Simulation summary

Task: estimate the r2SCAN+rVV10 result for silicon incorporated on the arsenic sublattice in Hf6MnAs2 (P-62m, hexagonal) (on 1 of 6 sublattice sites).
Answer: mean density of states in a window of roughly ±0.4 eV centred on E_F 0.628 states/eV per atom, spin polarization near the Fermi level 4.19 %, net μ_spin per cell 8.579 μB and max. atomic spin moment m_s 2.588 μB

Q: What does vdW-DF2 give for TaTi3Si2Ge2 (Pmm2, orthorhombic)?
A: The mean density of states in a window of roughly ±0.4 eV centred on E_F is 0.571 states/eV per atom.

Q: What does HSE06 give for Cd substituting for W in WP2 (Cmc21) (1 in 12)?
A: The mean density of states in a window of roughly ±0.4 eV centred on E_F is 0.146 states/eV per atom.

Q: What does optB88-vdW give for ZrTaSn2Se8 (P2/m)?
A: The mean density of states in a window of roughly ±0.4 eV centred on E_F is 0.293 states/eV per atom.